Task: estimate the r²SCAN-D4//ωB97X-D3(BJ) result for the reaction Mn(O2CH)(g) + e⁻ → Mn⁺(g) + O2CH⁻(g) + e⁻ (remark: not checked against measurements).
Answer: thermodynamic threshold (T = 0 K) 7.79 eV

Q: What does r²SCAN-D4//ωB97X-D3(BJ) give for the gas-phase reaction e + MoOF3 → MoOF2 + F⁺ + 2e (remark: not checked against measurements)?
A: The thermodynamic threshold (T = 0 K) is 22.38 eV.

Task: estimate the r²SCAN-D4//ωB97X-D3(BJ) result for the dissociative (e,2e) ionization of gas-phase GeCl2(NH2)2 to NH2⁺ and neutral GeCl2(NH2) (remark: not checked against measurements).
Answer: thermodynamic threshold (T = 0 K) 14.41 eV

Task: estimate the CCSD(T)//ωB97X-D3(BJ) result for the gas-phase dissociative electron attachment e⁻ + SiH3(OtBu) → SiH2(OtBu) + H⁻ (remark: not checked against measurements).
Answer: thermodynamic threshold (T = 0 K) 3.20 eV